{"formula": "amorphous form of InGaZnO₄", "case": "Ga atom (with a share of the trapped electrons; neighbours O at 1.87, 1.88 and 1.98 Å; nearest metal Ga at 2.53 Å; 1.46 Å from the defect) at an O vacancy (charge 0; the missing O was bonded to 2 Ga and 1 Zn; nearest metals Ga at 1.4 Å, Ga at 1.5 Å, Zn at 2.8 Å, In at 2.9 Å and In at 3.4 Å)", "xc": "r2SCAN", "remark": "such values missed their lab check; a learned potential made the glass; includes a lasting rearrangement of the glass", "⁷¹Ga C_Q [MHz]": 15.3, "asymmetry parameter η of the electric field gradient tensor": 0.75}